Computed values

Compound & Space group & Method & Absorption of a small sphere in water (400 to 700 nm) [μm²/μm³] & Absorption of a small sphere in water (700 to 1350 nm) [μm²/μm³] \\
\hline
Ba2IrGaN & P4/mmm, tetragonal & r²SCAN+rVV10 & 28 & 7.0 \\